First-principles data

Compound	Functional	Interface separation energy [J m-2]	Shortest interatomic distance across the interface [Å]	Contact potential difference (CPD) [eV]
Pnma PtSi(100) on Fm-3m NbN(100)	r²SCAN+rVV10	2.45	1.82	2.14